[r2SCAN meta-GGA] aluminum nitride (space group P6_3mc), ordered Sc-for-Al substitution (1 per 6 Al sites), wurtzite, charge-neutral Al5ScN6 supercell, space group P31m, (10-10)[-12-10] shear, other stress components relaxed: shear-induced dilatation at 21% shear strain = -2.3 %, shear-induced dilatation at 22.3% shear strain = -2.6 %, shear-induced dilatation at 24.5% shear strain = -3.4 %, shear-induced dilatation at 28% shear strain = -4.8 %